{"compound": "TaVSn2S8", "system": "isolated sheet", "method": "MACE-MPA-0 (machine-learned potential)", "mixing energy relative to isostructural VSnS4 and TaSnS4 sheets [meV/atom]": -11.96}